GaPd3Ba3 [C2/m] by DFT (r2SCAN) → stiffness matrix element C44 15.7 GPa, stiffness matrix element C55 16.2 GPa, stiffness matrix element C66 9.5 GPa, stiffness matrix element C15 0.9 GPa, stiffness matrix element C25 1.1 GPa, stiffness matrix element C35 -4.2 GPa
agricolaite (K4UO11C3) by DFT (r2SCAN) → stiffness matrix element C11 45.3 GPa, stiffness matrix element C12 23.7 GPa, stiffness matrix element C13 24.8 GPa, stiffness matrix element C22 65.7 GPa, stiffness matrix element C23 21.7 GPa, stiffness matrix element C33 49.8 GPa
SrZr4As6O24 [R-3] by DFT (r2SCAN) → stiffness matrix element C11 79.4 GPa, stiffness matrix element C12 9.8 GPa, stiffness matrix element C13 43.3 GPa, stiffness matrix element C33 121 GPa, stiffness matrix element C44 49.4 GPa, stiffness matrix element C14 -9.8 GPa
K3MoCl6 [P21/c] by r2SCAN+U+rVV10 → stiffness matrix element C44 12.9 GPa, stiffness matrix element C55 10.6 GPa, stiffness matrix element C66 10.2 GPa, stiffness matrix element C15 -0.5 GPa, stiffness matrix element C25 -0.3 GPa, stiffness matrix element C35 0.0 GPa
MnCu3 [Pmmn] by DFT (r2SCAN) → stiffness matrix element C11 264 GPa, stiffness matrix element C12 76.9 GPa, stiffness matrix element C13 80.1 GPa, stiffness matrix element C22 233 GPa, stiffness matrix element C23 108 GPa, stiffness matrix element C33 219 GPa
GaZn [Cmcm] by DFT (r2SCAN) → stiffness matrix element C11 127 GPa, stiffness matrix element C12 39.5 GPa, stiffness matrix element C13 70.0 GPa, stiffness matrix element C22 132 GPa, stiffness matrix element C23 55.4 GPa, stiffness matrix element C33 81.9 GPa
AgCa2N [Cmcm] by DFT (r2SCAN) → stiffness matrix element C11 113 GPa, stiffness matrix element C12 29.3 GPa, stiffness matrix element C13 29.2 GPa, stiffness matrix element C22 85.0 GPa, stiffness matrix element C23 34.5 GPa, stiffness matrix element C33 115 GPa
Pt3NiB2 [C2/m] by DFT (r2SCAN) → stiffness matrix element C46 -51.2 GPa